Relaxed structures from a DFT study of P on As's site at the Ga core of the Lomer edge dislocation in GaAs (F-43m)

They can include metastable forms and reference structures, such as a clean host or a free molecule. Learned potentials proposed many of the starting structures, and made any amorphous part.

The defect in the dipole's cell (As279Ga280P, charge -2), relaxed in r2SCAN:
560
Lattice="19.9079 -20.1493 -2.0116 19.9108 20.1493 1.9971 0 0 16.0337" pbc="T T T"
Ga 19.947 -17.999 -0.008
As 22.043 -16.563 -0.009
As 18.085 -16.49 -0.005
Ga 24.435 -12.289 -0.009
Ga 20.45 -12.239 -0.006
Ga 16.546 -12.14 -0.006
Ga 12.63 -11.982 -0.004
As 26.51 -10.896 -0.011
As 18.533 -10.752 -0.006
As 22.462 -10.806 -0.006
As 10.614 -10.674 -0.003
As 14.636 -10.677 -0.004
Ga 8.63 -6.674 -0.003
Ga 12.593 -6.667 0.001
Ga 16.501 -6.563 -0.006
Ga 20.376 -6.472 -0.006
Ga 24.393 -6.466 -0.008
Ga 28.487 -6.394 -0.01
Ga 32.564 -6.395 -0.011
As 10.608 -5.354 0.004
As 6.737 -5.208 0.009
As 14.505 -5.225 -0.005
As 18.358 -5.036 -0.005
As 22.326 -5.026 -0.008
As 26.37 -4.979 -0.006
As 34.68 -4.978 -0.014
As 30.525 -4.878 -0.01
Ga 11.817 -1.245 0.007
Ga 5.55 -0.818 -0.001
Ga 15.672 -0.82 -0.004
Ga 1.538 -0.737 0.001
Ga 19.691 -0.738 -0.007
Ga 23.735 -0.696 -0.005
Ga 37.315 -0.694 -0.015
Ga 27.792 -0.628 -0.009
Ga 33.254 -0.627 -0.01
Ga 9.378 -1.282 0.061
As 19.552 -19.4 1.996
Ga 18.304 -15.081 1.999
Ga 22.258 -15.141 1.995
As 20.338 -13.659 1.998
As 24.346 -13.742 1.995
As 16.476 -13.517 1.998
Ga 18.534 -9.358 1.998
Ga 22.466 -9.361 1.998
Ga 26.506 -9.406 1.994
Ga 10.614 -9.332 2.001
Ga 14.627 -9.332 2
As 8.605 -8.016 2.002
As 12.622 -8.016 2.001
As 16.579 -7.932 1.999
As 20.475 -7.898 1.998
As 24.474 -7.928 1.996
As 28.507 -7.892 1.994
Ga 10.586 -4.006 2.002
Ga 14.387 -3.869 2
Ga 6.908 -3.821 2.002
Ga 18.162 -3.621 1.999
Ga 22.137 -3.592 1.996
Ga 26.235 -3.518 1.998
Ga 34.817 -3.516 1.991
Ga 30.525 -3.374 1.994
P 8.815 -2.538 2.002
As 12.437 -2.522 2.002
As 5.145 -2.212 2.003
As 16.105 -2.214 2
As 20.049 -2.144 1.997
As 24.064 -2.118 1.999
As 36.991 -2.116 1.989
As 28.221 -2.013 1.995
As 32.828 -2.013 1.994
Ga 8.178 1.909 2.003
Ga 13.044 1.91 2.001
Ga 4.053 2.101 2.005
Ga 17.176 2.101 1.998
Ga 21.192 2.149 1.999
Ga 25.106 2.215 1.996
Ga 35.944 2.215 1.992
Ga 28.789 2.669 1.996
Ga 32.26 2.671 1.992
As 10.613 3.103 2.002
As 6.239 3.468 2.003
As 14.988 3.465 2
As 19.096 3.584 2.001
As 23.054 3.658 1.997
As 26.766 3.929 1.996
As 34.283 3.929 1.992
As 30.524 4.27 1.994
Ga 8.602 7.713 2.002
Ga 12.632 7.714 2.001
Ga 16.707 7.861 2.001
Ga 20.691 7.912 1.997
Ga 24.593 8.009 1.998
Ga 28.51 8.167 1.995
As 10.617 9.235 2.001
As 14.632 9.254 2.002
As 18.679 9.344 1.998
As 22.608 9.4 1.998
As 26.503 9.471 1.996
Ga 24.65 13.599 2.003
Ga 16.75 13.686 2
Ga 20.768 13.679 1.999
As 18.818 15.126 2
As 22.786 15.116 1.998
Ga 9.378 -1.282 3.943
Ga 19.948 -17.999 4
As 22.045 -16.565 3.999
As 18.086 -16.491 4.003
Ga 24.435 -12.289 3.999
Ga 20.45 -12.239 4.003
Ga 16.546 -12.14 4.003
Ga 12.63 -11.982 4.005
As 26.51 -10.896 3.998
As 18.533 -10.752 4.002
As 22.462 -10.807 4.002
As 10.614 -10.674 4.006
As 14.636 -10.677 4.004
Ga 8.63 -6.674 4.008
Ga 12.594 -6.667 4
Ga 16.502 -6.563 4.005
Ga 20.376 -6.472 4.002
Ga 24.393 -6.466 4
Ga 28.487 -6.395 3.999
Ga 32.564 -6.395 3.998
As 10.608 -5.355 4
As 6.737 -5.208 3.995
As 14.505 -5.225 4.006
As 18.358 -5.036 4.003
As 22.326 -5.026 4.001
As 26.37 -4.979 4.002
As 34.681 -4.978 3.995
As 30.525 -4.878 3.998
Ga 11.817 -1.244 3.997
Ga 5.551 -0.818 4.007
Ga 15.672 -0.82 4.003
Ga 1.538 -0.737 4.009
Ga 19.692 -0.738 4.002
Ga 23.735 -0.696 4.003
Ga 37.316 -0.694 3.993
Ga 27.793 -0.628 3.999
Ga 33.255 -0.627 3.998
As 7.754 0.513 3.996
As 13.469 0.524 4.003
As 3.676 0.698 4.009
As 17.549 0.697 4.002
As 21.586 0.748 4.004
As 25.609 0.839 4
As 35.441 0.84 3.997
As 29.278 1.333 4.001
As 31.768 1.333 3.996
Ga 10.616 4.629 4.005
Ga 6.405 4.909 4.008
Ga 14.828 4.909 4.004
Ga 18.883 5.008 4.004
Ga 22.835 5.067 4.001
Ga 26.677 5.301 4.001
Ga 34.373 5.301 3.996
Ga 30.525 5.569 3.999
As 8.583 6.208 4.006
As 12.649 6.208 4.005
As 16.795 6.407 4.005
As 20.802 6.491 4.001
As 24.662 6.632 4.001
As 28.516 6.834 3.999
As 32.534 6.834 3.998
Ga 10.617 10.742 4.006
Ga 14.636 10.744 4.006
Ga 18.676 10.79 4.002
Ga 22.608 10.795 4.002
Ga 26.514 10.816 4
As 16.668 12.222 4.004
As 24.564 12.22 4
As 12.635 12.257 4.006
As 20.666 12.253 4.002
Ga 22.996 16.529 4.001
Ga 19.012 16.559 4.003
As 21.104 18.005 4.002
As 19.551 -19.4 6.004
Ga 18.305 -15.082 6.007
Ga 22.259 -15.142 6.003
As 20.339 -13.66 6.007
As 24.349 -13.746 6.001
As 16.476 -13.517 6.007
Ga 18.534 -9.358 6.007
Ga 22.466 -9.361 6.007
Ga 26.506 -9.406 6.002
Ga 10.615 -9.332 6.009
Ga 14.624 -9.329 6.006
As 8.605 -8.016 6.011
As 12.62 -8.01 6.005
As 16.579 -7.932 6.009
As 20.475 -7.898 6.006
As 24.474 -7.928 6.005
As 28.507 -7.892 6.003
Ga 10.611 -4.03 6.01
Ga 6.844 -3.863 6.01
Ga 14.385 -3.859 6.007
Ga 18.164 -3.621 6.007
Ga 22.138 -3.592 6.005
Ga 26.236 -3.518 6.006
Ga 34.813 -3.516 5.999
Ga 30.525 -3.374 6.002
As 8.789 -2.51 5.992
As 12.434 -2.512 6.006
As 5.119 -2.214 6.011
As 16.11 -2.212 6.008
As 20.051 -2.144 6.006
As 24.065 -2.118 6.008
As 36.985 -2.116 5.997
As 28.222 -2.013 6.003
As 32.826 -2.012 6.002
Ga 8.191 1.895 6.005
Ga 13.046 1.908 6.007
Ga 4.056 2.1 6.013
Ga 17.177 2.101 6.006
Ga 21.193 2.149 6.008
Ga 25.106 2.215 6.004
Ga 35.945 2.215 6.001
Ga 28.788 2.671 6.005
Ga 32.259 2.669 6
As 10.616 3.1 6.009
As 6.248 3.458 6.007
As 14.989 3.465 6.007
As 19.096 3.584 6.009
As 23.054 3.658 6.005
As 26.766 3.93 6.005
As 34.282 3.928 6
As 30.524 4.27 6.003
Ga 8.602 7.713 6.01
Ga 12.632 7.713 6.01
Ga 16.707 7.86 6.009
Ga 20.691 7.912 6.005
Ga 24.593 8.009 6.006
Ga 28.51 8.167 6.004
As 10.617 9.234 6.01
As 14.631 9.253 6.01
As 18.679 9.344 6.006
As 22.608 9.4 6.006
As 26.503 9.471 6.004
Ga 24.65 13.599 5.997
Ga 16.75 13.685 6.008
Ga 20.768 13.679 6.006
As 18.818 15.126 6.007
As 22.786 15.116 6.004
Ga 19.947 -17.999 8.009
As 22.044 -16.565 8.008
As 18.085 -16.49 8.012
Ga 24.437 -12.293 8.008
Ga 20.45 -12.24 8.011
Ga 16.545 -12.139 8.01
Ga 12.63 -11.981 8.013
As 26.511 -10.897 8.006
As 18.534 -10.752 8.011
As 22.463 -10.809 8.01
As 10.615 -10.674 8.014
As 14.636 -10.676 8.011
Ga 8.63 -6.675 8.015
Ga 12.597 -6.672 8.012
Ga 16.5 -6.56 8.012
Ga 20.376 -6.472 8.01
Ga 24.393 -6.466 8.008
Ga 28.487 -6.395 8.007
Ga 32.563 -6.395 8.006
As 10.612 -5.361 8.014
As 6.725 -5.223 8.015
As 14.503 -5.221 8.012
As 18.359 -5.036 8.011
As 22.326 -5.026 8.009
As 26.37 -4.979 8.011
As 34.679 -4.978 8.003
As 30.525 -4.878 8.007
Ga 9.398 -1.238 8.005
Ga 11.832 -1.239 8.013
Ga 5.549 -0.823 8.015
Ga 15.679 -0.82 8.012
Ga 1.536 -0.737 8.018
Ga 19.695 -0.738 8.01
Ga 23.736 -0.696 8.012
Ga 37.314 -0.694 8.002
Ga 27.794 -0.629 8.007
Ga 33.255 -0.627 8.006
As 7.748 0.526 8.015
As 13.481 0.528 8.013
As 3.677 0.697 8.017
As 17.554 0.698 8.01
As 21.589 0.748 8.012
As 25.611 0.84 8.008
As 35.441 0.84 8.005
As 29.277 1.335 8.01
As 31.767 1.332 8.004
Ga 10.616 4.628 8.014
Ga 6.408 4.903 8.013
Ga 14.828 4.908 8.012
Ga 18.883 5.008 8.013
Ga 22.835 5.068 8.009
Ga 26.677 5.302 8.01
Ga 34.372 5.301 8.004
Ga 30.525 5.569 8.007
As 8.584 6.206 8.014
As 12.649 6.207 8.013
As 16.794 6.407 8.013
As 20.802 6.491 8.009
As 24.662 6.633 8.01
As 28.516 6.834 8.008
As 32.534 6.834 8.006
Ga 10.617 10.742 8.014
Ga 14.636 10.744 8.014
Ga 18.676 10.79 8.01
Ga 22.611 10.798 8.007
Ga 26.513 10.817 8.008
As 16.668 12.222 8.012
As 24.567 12.226 8.003
As 12.635 12.256 8.014
As 20.667 12.253 8.01
Ga 22.977 16.529 8.01
Ga 19.003 16.558 8.012
As 21.09 18.006 8.011
As 19.551 -19.4 10.013
Ga 18.304 -15.081 10.016
Ga 22.259 -15.142 10.012
As 20.339 -13.66 10.015
As 24.349 -13.746 10.013
As 16.476 -13.516 10.015
Ga 18.533 -9.356 10.015
Ga 22.466 -9.361 10.014
Ga 26.506 -9.406 10.01
Ga 10.615 -9.332 10.018
Ga 14.626 -9.331 10.017
As 8.605 -8.017 10.019
As 12.623 -8.014 10.017
As 16.578 -7.93 10.016
As 20.475 -7.898 10.014
As 24.474 -7.928 10.013
As 28.507 -7.892 10.011
Ga 10.613 -4.029 10.018
Ga 6.843 -3.861 10.019
Ga 14.388 -3.861 10.017
Ga 18.166 -3.621 10.016
Ga 22.139 -3.592 10.013
Ga 26.236 -3.518 10.015
Ga 34.813 -3.517 10.008
Ga 30.525 -3.374 10.011
As 8.791 -2.51 10.018
As 12.438 -2.513 10.019
As 5.117 -2.214 10.02
As 16.112 -2.213 10.016
As 20.052 -2.144 10.014
As 24.065 -2.118 10.016
As 36.984 -2.116 10.006
As 28.222 -2.013 10.012
As 32.826 -2.013 10.01
Ga 8.186 1.907 10.02
Ga 13.049 1.908 10.017
Ga 4.054 2.1 10.022
Ga 17.179 2.101 10.015
Ga 21.193 2.149 10.016
Ga 25.106 2.215 10.013
Ga 35.944 2.215 10.009
Ga 28.788 2.671 10.015
Ga 32.259 2.67 10.007
As 10.617 3.101 10.018
As 6.243 3.464 10.02
As 14.991 3.466 10.017
As 19.097 3.585 10.018
As 23.054 3.659 10.014
As 26.766 3.931 10.014
As 34.282 3.929 10.008
As 30.524 4.27 10.011
Ga 8.602 7.712 10.018
Ga 12.632 7.713 10.018
Ga 16.707 7.86 10.017
Ga 20.692 7.913 10.013
Ga 24.593 8.009 10.014
Ga 28.51 8.168 10.011
As 10.617 9.234 10.018
As 14.631 9.253 10.019
As 18.679 9.344 10.014
As 22.608 9.402 10.012
As 26.502 9.472 10.012
Ga 24.64 13.589 10.012
Ga 16.748 13.685 10.017
Ga 20.764 13.678 10.015
As 18.815 15.125 10.016
As 22.781 15.114 10.013
Ga 19.948 -17.999 12.017
As 22.045 -16.565 12.016
As 18.086 -16.49 12.02
Ga 24.435 -12.289 12.015
Ga 20.45 -12.239 12.019
Ga 16.545 -12.139 12.019
Ga 12.63 -11.981 12.022
As 26.51 -10.896 12.014
As 18.533 -10.751 12.018
As 22.462 -10.806 12.018
As 10.615 -10.673 12.023
As 14.635 -10.675 12.022
Ga 8.63 -6.675 12.023
Ga 12.597 -6.672 12.022
Ga 16.5 -6.56 12.021
Ga 20.376 -6.472 12.018
Ga 24.393 -6.466 12.017
Ga 28.487 -6.395 12.016
Ga 32.563 -6.395 12.014
As 10.612 -5.361 12.023
As 6.725 -5.223 12.023
As 14.503 -5.221 12.023
As 18.359 -5.036 12.02
As 22.326 -5.026 12.017
As 26.37 -4.979 12.019
As 34.679 -4.978 12.011
As 30.525 -4.878 12.015
Ga 9.398 -1.238 12.032
Ga 11.832 -1.239 12.024
Ga 5.549 -0.823 12.025
Ga 15.679 -0.82 12.021
Ga 1.536 -0.737 12.026
Ga 19.694 -0.738 12.019
Ga 23.736 -0.696 12.02
Ga 37.314 -0.694 12.01
Ga 27.793 -0.628 12.016
Ga 33.254 -0.627 12.015
As 7.748 0.526 12.024
As 13.481 0.528 12.022
As 3.677 0.697 12.026
As 17.553 0.698 12.019
As 21.588 0.748 12.021
As 25.61 0.84 12.017
As 35.44 0.84 12.014
As 29.279 1.333 12.018
As 31.769 1.333 12.012
Ga 10.616 4.628 12.023
Ga 6.408 4.903 12.027
Ga 14.828 4.908 12.021
Ga 18.884 5.009 12.022
Ga 22.835 5.068 12.018
Ga 26.677 5.302 12.019
Ga 34.373 5.301 12.012
Ga 30.525 5.569 12.016
As 8.584 6.206 12.024
As 12.649 6.207 12.022
As 16.795 6.407 12.022
As 20.803 6.493 12.018
As 24.662 6.633 12.019
As 28.516 6.835 12.016
As 32.534 6.835 12.014
Ga 10.617 10.742 12.022
Ga 14.636 10.743 12.023
Ga 18.675 10.79 12.019
Ga 22.607 10.793 12.019
Ga 26.512 10.817 12.017
As 16.667 12.222 12.02
As 24.561 12.219 12.017
As 12.634 12.256 12.022
As 20.665 12.252 12.019
Ga 22.975 16.527 12.018
Ga 19.002 16.558 12.02
As 21.089 18.006 12.019
As 19.552 -19.4 14.021
Ga 18.305 -15.081 14.024
Ga 22.258 -15.141 14.02
As 20.338 -13.659 14.023
As 24.346 -13.742 14.019
As 16.476 -13.517 14.023
Ga 18.534 -9.358 14.022
Ga 22.466 -9.36 14.023
Ga 26.506 -9.406 14.019
Ga 10.615 -9.332 14.027
Ga 14.624 -9.329 14.027
As 8.605 -8.016 14.027
As 12.62 -8.01 14.029
As 16.579 -7.932 14.024
As 20.475 -7.898 14.023
As 24.474 -7.928 14.021
As 28.507 -7.892 14.019
Ga 10.611 -4.03 14.028
Ga 6.845 -3.863 14.028
Ga 14.385 -3.858 14.027
Ga 18.164 -3.621 14.024
Ga 22.138 -3.592 14.022
Ga 26.235 -3.518 14.023
Ga 34.813 -3.516 14.016
Ga 30.524 -3.374 14.019
As 8.789 -2.51 14.045
As 12.434 -2.511 14.031
As 5.119 -2.214 14.03
As 16.11 -2.212 14.025
As 20.051 -2.144 14.023
As 24.064 -2.118 14.025
As 36.985 -2.116 14.014
As 28.221 -2.013 14.02
As 32.825 -2.013 14.019
Ga 8.191 1.895 14.034
Ga 13.046 1.908 14.027
Ga 4.056 2.1 14.03
Ga 17.177 2.101 14.024
Ga 21.193 2.149 14.025
Ga 25.106 2.216 14.021
Ga 35.944 2.215 14.018
Ga 28.789 2.67 14.023
Ga 32.26 2.671 14.016
As 10.617 3.1 14.028
As 6.248 3.458 14.033
As 14.989 3.465 14.026
As 19.097 3.585 14.026
As 23.054 3.659 14.022
As 26.767 3.93 14.022
As 34.283 3.93 14.016
As 30.524 4.27 14.019
Ga 8.602 7.713 14.027
Ga 12.632 7.713 14.026
Ga 16.707 7.861 14.026
Ga 20.692 7.913 14.023
Ga 24.593 8.009 14.023
Ga 28.51 8.169 14.021
As 10.617 9.234 14.027
As 14.631 9.253 14.027
As 18.679 9.344 14.023
As 22.608 9.402 14.025
As 26.502 9.472 14.022
Ga 24.64 13.589 14.022
Ga 16.748 13.685 14.025
Ga 20.764 13.678 14.023
As 18.814 15.125 14.024
As 22.781 15.114 14.022
As 7.753 0.513 16.043
As 13.468 0.523 16.031
As 3.676 0.698 16.034
As 17.549 0.697 16.028
As 21.586 0.748 16.029
As 25.609 0.839 16.025
As 35.441 0.84 16.022
As 29.281 1.331 16.026
As 31.771 1.335 16.021
Ga 10.616 4.629 16.031
Ga 6.405 4.909 16.032
Ga 14.828 4.909 16.03
Ga 18.883 5.008 16.03
Ga 22.835 5.068 16.026
Ga 26.677 5.301 16.026
Ga 34.373 5.301 16.021
Ga 30.525 5.569 16.024
As 8.583 6.208 16.031
As 12.649 6.208 16.03
As 16.794 6.407 16.031
As 20.802 6.491 16.027
As 24.662 6.632 16.027
As 28.516 6.834 16.024
As 32.534 6.834 16.023
Ga 10.617 10.742 16.031
Ga 14.636 10.744 16.031
Ga 18.676 10.791 16.028
Ga 22.611 10.798 16.03
Ga 26.513 10.817 16.026
As 16.668 12.223 16.029
As 24.567 12.226 16.031
As 12.635 12.257 16.031
As 20.667 12.254 16.028
Ga 22.977 16.529 16.026
Ga 19.003 16.558 16.029
As 21.09 18.006 16.028
